DFT results

When SnGeSi₇C₃ [Cm] is calculated with DFT (PBEsol), the density of states within about 0.4 eV of the Fermi level is 0.200 states/eV per atom and the energy of mixing from Ge2Si7C3 and Sn2Si7C3 in the Cm structure is 34.37 meV/atom. When MnPt₆Zn₅ [Cmmm] is calculated with r2SCAN meta-GGA (remark: not the ground state), the volume is 14.3 Å³ per atom. When PbO2 [Pnma] is calculated with r2SCAN meta-GGA, the density of states within about 0.4 eV of the Fermi level is 0.537 states/eV per atom. When a (010) film of Hf2ZrIn3 (about 13 Å thick ({110} on the underlying tetragonal axes), with Cd for the outermost In) is calculated with HSEsol+SOC, the work function is 4.02 eV. We ran r2SCAN meta-GGA on Ti₆Cu₄In₅Pb [Amm2] and found that its volume is 17.4 Å³ per atom. When Cd substituting for Si (site 2 of 2) in FeSi2 [Cmce] (6.25% Cd) is calculated with DFT-LDA (remark: doubtful: the moment doesn't fit the electron count, so bands are partly filled on this k-mesh), the net spin moment of the cell is 1.688 μB and the largest spin moment on one atom is 0.603 μB. When the (101̄0) surface plane of La₂RuCo₃ [P6₃/mmc] (13.3 Å thick layer) is calculated with HSE06 hybrid DFT, the magnetic moment is 0.87 μB per atom. We ran vdW-DF2 on the (100) surface plane of V₇Ge [I4/mmm] (8.4 Å thick layer) (remark: doubtful: it includes the strain energy of another functional's geometry) and found that its surface energy is 1.84 J/m². We ran r2SCAN+D3(BJ) on Hf₃VSe₆Te₂ [Pm] and found that its formation energy is -1.20 eV per atom. When a neutral Mo vacancy (next to 6 Ge and 4 Si) in WMo2Ge3Si3 [Cm] (27-atom cell) is calculated with HSE12s, the density of states within about 0.4 eV of the Fermi level is 0.121 states/eV per atom. When a fluorine dopant on an oxygen site (site 1 of 2) in LaFeAl₂O₆ [R3] (16.7% F doping) is calculated with WC (remark: not the ground state), the net spin moment of the cell is 4 μB and the largest spin moment on one atom is 3.451 μB. We ran r2SCAN+rVV10 on a neutral Hf-on-Pt antisite in MgHfPt2Sb2 [Fdd2] (24-atom cell, from the pure elements) and found that its formation energy is 4.76 eV. When the (100) surface plane of TiTa₂Si₂ [P4/mbm] (13.2 Å thick layer) is calculated with BEEF-vdW (remark: doubtful: it includes the strain energy of another functional's geometry), the surface energy is 2.93 J/m². When a nickel dopant on a platinum site in PtAs [P3̄m1] (on 1 of 18 sublattice sites) is calculated with TM, the density of states within about 0.4 eV of the Fermi level is 0.407 states/eV per atom. When the (101̄1) surface plane of Ag₂ZrCl₆ [R3̄] (10.9 Å thick layer) is calculated with mBEEF, the calculated band gap is 2.81 eV. When a neutral argon interstitial defect in Rh₂CoAl₄ [P4/mmm] (28-atom cell, chemical potentials of the pure elements) is calculated with PET-OMat-S (machine-learned potential), the formation energy is 4.02 eV.